Computed values

Q: What does DFT-r2SCAN give for the point defect La_C in 4H-SiC (site 2b, first coordination shell 4 × Si, average site–Si distance 1.88 Å)?
A: The nearest-neighbour La–Si distance, charge state +4 is 2.62 angstrom, the displacement of La from the lattice site in charge state +4 is 0.54 angstrom, the nearest-neighbour La–Si distance, charge state 0 is 2.62 angstrom, the displacement of La from the lattice site in charge state 0 is 0.69 angstrom, the nearest-neighbour La–Si distance, charge state -1 is 2.62 angstrom and the displacement of La from the lattice site in charge state -1 is 0.67 angstrom.